{"formula": "Y₄RhIr₃", "sg": "#123", "xc": "DFT-r2SCAN", "atomic volume [Å³ per atom]": 20}
{"formula": "rhombohedral Y₂Fe₁₇N₃", "xc": "DFT-r2SCAN", "atomic volume [Å³ per atom]": 12}
{"formula": "Nb₂Ni₃Ga", "sg": "#194", "xc": "DFT-r2SCAN", "atomic volume [Å³ per atom]": 13}
{"formula": "YAgBi₂S₅", "sg": "#36", "xc": "r²SCAN+rVV10", "atomic volume [Å³ per atom]": 24}
{"formula": "Mg₂Sn₃O₈", "sg": "#12", "xc": "DFT-r2SCAN", "atomic volume [Å³ per atom]": 12}
{"formula": "NbAl", "sg": "#123", "xc": "DFT-r2SCAN", "atomic volume [Å³ per atom]": 17}
{"formula": "C₁₃H₇F₆N₅", "sg": "#15", "xc": "r²SCAN+rVV10", "atomic volume [Å³ per atom]": 10}
{"formula": "Cs₅AlH₈", "sg": "#82", "xc": "r²SCAN+rVV10", "atomic volume [Å³ per atom]": 28}
{"formula": "Na₂PaS₃", "sg": "#12", "xc": "DFT-r2SCAN", "atomic volume [Å³ per atom]": 24}
{"formula": "Hf₅Zn₃", "sg": "#123", "xc": "DFT-r2SCAN", "atomic volume [Å³ per atom]": 19}
{"formula": "Cs3LaPm2S6", "sg": "C2/m", "xc": "r²SCAN+rVV10", "atomic volume [Å³ per atom]": 31}
{"formula": "MoCo₂Pt", "sg": "#119", "xc": "DFT-r2SCAN", "atomic volume [Å³ per atom]": 13}